Simulation summary

Within DFT-LDA, cobalt carbodiimide in No. 194 is found to have a mean atomic volume of 8 Å³ per atom.
TiNbMoZn in No. 99 (-3% uniaxial strain along [001], other dimensions held) was studied in DFT (PBEsol), where its calculated VBM–CBM gap equals 0.0 eV.
Y6AlSn in No. 123 was studied in DFT (PBEsol), where its mean atomic volume equals 26 Å³ per atom.
Within DFT-LDA, half-Heusler ScPdSb (+1.5% biaxial strain in the (001) plane) is found to have a mean atomic volume of 20 Å³ per atom.
CdMg2SeTe2 in No. 119 was studied in DFT (PBEsol), where its formation enthalpy equals -0.8 eV per atom.
Within MACE-MPA-0 (machine-learned potential), Cd2Zn3S2Se3 in No. 44 (-2.25% uniaxial strain along [010]) is found to have a mean atomic volume of 24 Å³ per atom.
GaAl2As3 in I-4m2 (-1.2% biaxial strain in the (110) plane) was studied in GFN1-xTB (tight binding), where its energy difference ΔE with respect to the unstrained lattice equals 1.703 meV atom⁻¹ and its average in-plane normal stress (+ tensile, − compressive) equals -1.032 GPa.
Pb3Ge7 in No. 160 was studied in HSE06 hybrid DFT, where its mean atomic volume equals 28 Å³ per atom.
Within TM, Cd2Hg2S3Te in Pc is found to have a CBM effective mass of 0.05 m_0.
Within DFT (PBEsol), ScInAlN3 in No. 156 (-0.75% uniaxial strain along [1-100]) is found to have a min. optical phonon freq. at Γ (imag. as negative) of 131.3 cm⁻¹, a directionally averaged lattice thermal conductivity κ_L at 300 K of 9.787 W/m-K, a 300 K lattice thermal conductivity (LTC) transverse to the c axis of 10.54 W/m-K, a c-axis κ_lat at 300 K of 8.276 W/m-K and an average lattice thermal conductivity of the isotopically pure crystal at 300 K of 9.794 W/m-K.
Within MACE-MPA-0 (machine-learned potential), Cd2Si2PSb3 in No. 5 is found to have a bulk modulus B of 45 GPa.
Within HSE06 hybrid DFT, InNiO2 in No. 12 is found to have a calculated VBM–CBM gap of 0.0 eV.
YZrAs in P4/nmm was studied in r2SCAN meta-GGA, where its (ρλ)_c equals 40.73 10⁻¹⁶ Ω m².
Within PBEsol+DMFT, HfNb3CN3 in No. 221 is found to have a largest paramagnetic-state d-shell local moment at long times of 0.110 μB, a max. d-shell μ_inst of 1.617 μB and a mass enhancement m*/m of 1.095.
Within PET-OMat-S (machine-learned potential), ScNbMoGa in No. 99 (+0.5% biaxial strain in the (110) plane) is found to have a mean atomic volume of 18 Å³ per atom.
Within r2SCAN meta-GGA, SrCaS2 in No. 166 is found to have a mean atomic volume of 25 Å³ per atom.
Ti3Ag in No. 223 (-1% biaxial strain in the (001) plane) was studied in r2SCAN meta-GGA (remark: without LO-TO splitting), where its highest optical phonon frequency at Γ equals 305 cm⁻¹.
Within DFT (PBEsol), Mg2TiGeO6 in No. 12 is found to have a calculated minimum direct energy gap of 2.463 eV.
Ta4GaInC2 in P-6m2 was studied in r2SCAN meta-GGA, where its density ρ equals 13.05 g/cm3, its mean distance to the closest neighbouring atom equals 2.361 Å, its cell length a equals 3.127 Å, its cell parameter along the c axis equals 14.01 Å and its average nearest-neighbor distance at the 12-coordinate In site equals 3.074 Å.
RbCsMgBrCl3 in I4mm was studied in r²SCAN+D3(BJ) (remark: doubtful: it includes the strain energy of another functional's geometry), where its ΔE_mix vs. I4mm RbCsMgCl4 and I4mm RbCsMgBr4 equals -10.81 meV atom⁻¹.
GaAlB2As2P2 in No. 6 was studied in DFT (PBEsol), where its longitudinal wave speed c_L in a polycrystal equals 6.827 km s⁻¹, its polycrystalline transverse sound velocity equals 4.074 km s⁻¹ and its Debye temperature from elastic constants equals 523.9 K.
Within PET-OMat-S (machine-learned potential), Ti6CN5 in No. 164 is found to have an elastic stiffness constant C44 of 173.1 GPa, a Poisson's ratio (Voigt–Reuss–Hill average) of 0.248, a longitudinal wave speed c_L in a polycrystal of 9.598 km s⁻¹, a polycrystalline transverse sound velocity of 5.558 km s⁻¹ and a Debye temperature from elastic constants of 860.6 K.
Within HSE03, TaPd2Ni in No. 123 (-3.6% biaxial strain in the (001) plane) is found to have a near-Fermi-level density of states (DOS, window half-width ≈ 0.2 eV) of 0.702 states/eV per atom, a spin polarization near the Fermi level of 75.76 %, a maximum local spin moment of 0.418 μB, an energy difference ΔE with respect to the unstrained lattice of 42.72 meV atom⁻¹ and an average in-plane normal stress (+ tensile, − compressive) of -14.31 GPa.
Within r2SCAN meta-GGA, HgZn3Se2Te2 in R3m is found to have a cell length a of 4.237 Å, a cell parameter along the c axis of 42.02 Å, a density ρ of 6.176 g/cm3 and a mean distance to the closest neighbouring atom of 2.553 Å.